First-principles data

Task: estimate the PBEsol on r²SCAN geometries result for dissolved Cd in Mo3Si (Pm-3n) (rich limits set by the pure elements or spontaneous vacancies, ignoring other compounds) (remark: the same calculation in r2SCAN missed its lab check; this route is in doubt).
Answer: activation energy for Mo-vacancy-mediated diffusion at equilibrium under Mo-rich conditions, referenced to the most stable site 6.36 eV and Si-rich equilibrium activation enthalpy of diffusion via V_Mo, with its most stable site as the zero of energy 3.90 eV

Q: What does HSE06 on r²SCAN geometries give for a Zn atom (neighbours O at 1.97, 2.01, 2.02 and 2.02 Å; nearest metal Zn at 2.93 Å; 2.94 Å from the defect) at interstitial H (charge +1; as a hydroxyl; nearest metals Zn at 2.3 Å, Zn at 2.4 Å, Zn at 2.5 Å, Zn at 2.5 Å and Zn at 2.8 Å) in amorphous oxide of In and Zn in the atomic ratio 1:5 (remark: such values missed their lab check; a learned potential made the glass)?
A: The QCC C_Q for Zn-67 is 11.9 MHz and the quadrupolar asymmetry is 0.81.

Q: What does r²SCAN on r²SCAN+rVV10 geometries give for a surface Ti atom (bonded to 5 O, and to S of the adsorbate; 2.6 Å below the adsorbate-free surface's top heavy atom) beside intact adsorbed EtSH on chlorinated rutile TiO2(110), with 2.6 terminal Cl and 2.6 bridging Cl per nm² (coverage 0.87 per nm²) (remark: less sure, as electrons probably drifted into a level that the hole pulls down)?
A: The final-state partial charge on Ti from Bader analysis, including the charge of the core hole is 2.04 e.

Task: estimate the HSE06 result for Mn on Ga's site next to interstitial F in wurtzite GaN (P63mc) (charge +2, spin 1/2, about Cs symmetry, nucleus: F with 2 Ga at 1.91 Å and 1 N at 2.04 Å, part of the defect, 3.1 Å from the atom with the most spin) (remark: may be spin-contaminated; in a test radical the isotropic part was over 25% off the all-electron value).
Answer: ¹⁹F principal hyperfine coupling constant (smallest in magnitude) -186 MHz, principal fluorine-19 hyperfine coupling of intermediate magnitude -189 MHz, largest-magnitude principal value of the ¹⁹F hyperfine tensor -505 MHz and core spin-polarization component of the ¹⁹F isotropic HFCC 74.6 MHz

Q: What does PBEsol give for randomly distributed substitutional Nb on Ti sites in TiSi2 (No. 70) (2.9 per 100 lattice sites, or 9% of the Ti sites)?
A: The N(E_F) is 0.35 states/(eV atom).

Q: What does rev-vdW-DF2//r²SCAN+rVV10 give for the ligand transfer F* + TiBr4 → Br* + TiFBr3, which hands Br to a top Ga atom (originally bonded to 3 F and 2 O) on fluorinated β-Ga2O3(010), θ(F) = 11.6 nm⁻² (1.37 nm² cell) (remark: r2SCAN+rVV10 missed its lab check on barriers; a higher saddle may lie on the way; a more strongly bound state lies off this path; the surface is metastable, as it has a lower form)?
A: The effective barrier including desorption, defined as the largest rise from any state to a later state is 0.51 eV.

Q: What does rev-vdW-DF2 give for the surface reaction CH3CH(CH3)OH_ads → CH3CH(CH3)O_ads + H_ads on Ir(111) with 7.8 × 10¹⁴ cm⁻² of preadsorbed CO (1.03 nm² cell) (remark: this method missed its lab check on clean surfaces' barriers; the layer rearranges into a higher form than its reference, and a lower one may exist; any barrier to entering the layer is left out)?
A: The transition-state energy relative to the gas-phase reactant is 0.26 eV.

Q: What does LAK on r²SCAN geometries give for an H atom (neighbours Zn at 1.66 Å (which has 3 O), Zn at 1.78 Å (3 O); nearest O at 2.54 and 2.60 Å) at an O vacancy holding one H (charge -1; as H on metal; the missing O was bonded to 2 Ga and 1 Zn; nearest metals Ga at 1.5 Å, Ga at 1.7 Å, Zn at 2.1 Å, Zn at 3.2 Å and Zn at 3.4 Å) in amorphous 1:1:2 indium-gallium-zinc oxide (remark: such values missed their lab check, which had only other elements; a learned potential made the glass; metals trap two of the electrons, and in HSE06 such forms are almost never as stable as charge +1; the sign means little, as η is near 1)?
A: The quadrupolar coupling C_Q(²H) is 0.038 MHz and the quadrupolar asymmetry is 0.91.

Q: What does r2SCAN give for a Ga atom (with a share of the trapped electrons; neighbours O at 1.88, 1.89 and 1.93 Å; nearest metal Zn at 2.51 Å; 1.76 Å from the defect) at an O vacancy (charge 0; the missing O was bonded to 2 In and 1 Ga; nearest metals Zn at 1.5 Å, Ga at 1.8 Å, In at 2.2 Å, In at 2.4 Å and In at 3.7 Å) in amorphous In-Ga-Zn oxide (In:Ga:Zn = 1:2:1) (remark: such values missed their lab check; a learned potential made the glass)?
A: The C_Q (e²qQ/h) of ⁷¹Ga is 16.0 MHz and the quadrupolar asymmetry is 0.66.

Q: What does r²SCAN+rVV10 give for cation-anion co-doped bulk AlN in the graphite-like hexagonal phase (sheets held planar, Ca replacing 2.08% of cations and O replacing 2.08% of anions) (stress-free, one quasi-random Al47CaN47O cell)?
A: The effective CN of O is 3.2 and the average length of bonds to O is 1.901 Å.

Task: estimate the ωB97M-V/C-PCM//B3LYP-D4 with no outer waters and a literature proton hydration energy result for the aqueous half-reaction [VOF3(HF)(H2O)] + e⁻ ⇌ [VF4(OH)(H2O)]⁻ (remark: the same calculation in ωB97M-V/SMD missed its lab check).
Answer: standard electrode potential relative to the standard hydrogen electrode (SHE) 1.44 V

Q: What does r²SCAN+rVV10//rev-vdW-DF2 give for the CH3Br/W(110) adsorption system (remark: the same calculation in rev-vdW-DF2 missed its lab check)?
A: The ΔE_ads (negative for stable adsorption) is -1.00 eV and the formation energy relative to CH4(g), HBr(g) and H2(g) is -0.16 eV.

Task: estimate the RPBE//r²SCAN+rVV10 result for the removal of one surface atom as LaF3(g) on rearranged fluorinated h-La2O3(0001) (with F) plus 3.3 nm⁻² of adsorbed HF (1.20 nm² cell) (remark: not checked against measurements; a rebuilt layer, which a real surface needn't reach; an upper bound).
Answer: lowest removal energy found among the sites, with any ligands supplied by the surface 2.22 eV

Task: estimate the HSE06 result for H interstitial in amorphous In-Al-Zn-O (In:Al:Zn = 3:1:2) (mean over sites) (remark: a learned potential made the glass; not checked against measurements; leaves out levels buried in the valence band, so may be too shallow; some of its traps are shallow in r2SCAN, and may ionise in a larger cell).
Answer: occupied defect-level position referred to E_CBM (Kohn-Sham), q = -1, as a hydroxyl beside two trapped electrons -0.72 eV

Q: What does r²SCAN molecular dynamics give for one impact of a neutral 5 eV H atom on monolayer of WS2 (incident along the normal, on a line that passes 0.49 Å from S at the top and 1.42 Å from W 1.6 Å below the top, slab at 0 K, depths below the host's highest atom, negative above it) (remark: one trajectory, not a mean)?
A: The instantaneous projectile kinetic energy (t = 11.3 fs) is 4.64 eV, the instantaneous projectile kinetic energy (t = 13.4 fs) is 4.85 eV, the instantaneous projectile kinetic energy (t = 17.6 fs) is 4.73 eV, the instantaneous projectile kinetic energy (t = 21.8 fs) is 4.76 eV, the instantaneous projectile kinetic energy (t = 28 fs) is 4.73 eV and the instantaneous projectile kinetic energy (t = 32.2 fs) is 4.72 eV.

Q: What does DD-PBE0 on HSE06 geometries give for a substitutional Pt atom complexed with a substitutional S atom in Si-I (charge -1, spin 1/2, about Cs symmetry, nucleus: Si with 3 Si at 2.34 to 2.52 Å, 1 S at 2.66 Å and 1 Pt at 2.79 Å, 2.79 Å from the atom with the most spin) (remark: this charge is never the stable one; the isotropic part lacks core polarization)?
A: The ²⁹Si isotropic hf coupling (A_xx + A_yy + A_zz)/3 is 11.6 MHz and the axial spin-dipolar term b of the ²⁹Si A-tensor (A∥ = a_iso + 2b) is 0.25 MHz.